{"compound": "C9H20Cl2O4Ti", "space_group": "P-1", "method": "r2SCAN+rVV10 shifted to the HSE06 gap", "n(0)": 1.66, "electronic dielectric constant": 2.77, "n at 589 nm": 1.69, "long-wavelength birefringence": 0.074, "birefringence at a wavelength of 589 nm": 0.082, "V-number": 32}